Calculated properties

- tritin tetroxide (P2$_1$/c), Li dopant on a Sn site (LiSn) (3-fold site), doped with 8.33% lithium: r2SCAN+D3(BJ) unit cell dimension a 7.821 Å, b 4.797 Å, unit cell dimension c 5.830 Å, average distance from the impurity site to the 3 nearest atoms 1.860 Å, per-atom volume change ΔV/V$_0$ -3.863 %
- Cd$_4$MgS$_2$Se$_3$ (Cm), P dopant on a S site (PS) (next to 4 Cd), site fraction 1/6: r2SCAN unit cell dimension a 7.316 Å, b 4.225 Å, unit cell dimension c 17.56 Å, average distance from the impurity site to the 4 nearest atoms 2.507 Å, per-atom volume change ΔV/V$_0$ -0.027 %
- Sn$_2$PbCaO$_6$ (Amm2), Sc dopant on a Ca site (ScCa), doped with 25% scandium: HSE06 calculated widest DOS gap near the Fermi level E$_F$ 2.965 eV, calculated HOMO-LUMO energy gap ΔE$_{HL}$ 0.000 eV
- Al$_6$CrTi (P4/mmm): r2SCAN DOS near E$_F$ (about ±0.4 eV) 0.362 states/eV per atom, spin polarization near E$_F$ -20.89 %, largest local spin magnetic moment μ$_{spin}$ 2.690 μB
- AlIn$_4$P$_2$Sb$_3$ (Cm): PBEsol incompressibility 52 GPa
- CuAg3Al4O8 (R-3m): MACE-MPA-0 (machine-learned potential) average volume per atom 11.2 Å^3/atom
- Ni$_2$TaMg (1 1 0) surface (P4/mmm), 8.7 Å thick film: HSE06 DOS near E$_F$ (about ±0.2 eV) 0.363 states/eV per atom
- Ni$_5$Fe$_3$ (11$\bar{2}$0) surface (R3m), 6.2 Å thick film: r2SCAN magnetic moment per atom 1.59 Bohr magnetons per atom
- Al$_3$NiRhPt (I4/mmm): LDA (remark: doubtful: it includes the strain energy of another functional's geometry) mixing enthalpy with respect to P4/mmm Rh$_2$NiAl$_3$ and P4/mmm Pt$_2$NiAl$_3$ -4.567 meV atom⁻¹
- Pt$_6$RhCo$_3$La$_2$ (C2/m): HSE06 (remark: not the ground state; doubtful: the cell isn't fully relaxed) E$_{form}$ -0.81 eV per atom
- RbLiZnO2 (C2/m), (100) surface, 14.3 Å film: HSE06 calculated minimum direct energy gap 2.790 eV
- PdKH (Cmcm): MACE-MPA-0 (machine-learned potential) (remark: without LO-TO splitting) highest optical phonon frequency at Γ 1399 1/cm
- Zr4NiS8 (C2/m), (100) surface, 8.4 Å film: HSE06 calculated band gap 0.00 eV
- VHf$_2$N$_3$ (P$\bar{3}$m1), Ta dopant on a vanadium site (Ta$_{\mathrm{V}}$), site fraction 1/4: HSE06 (remark: doubtful) substitutional energy -0.22 eV
- CoW (P$\bar{1}$): optPBE-vdW DOS near E$_F$ (about ±0.4 eV) 0.914 states/eV per atom
- Ge$_2$Te$_3$ (11$\bar{2}$0) surface (R$\bar{3}$m), 4.1 Å thick film: SevenNet-l3i5 (machine-learned potential) surface formation energy 0.17 J/m2